DFT results

compound & symmetry & method & electron band mass [m0] \\
\hline
RaCoO6At & P312 & SCAN+rVV10 & 0.90 \\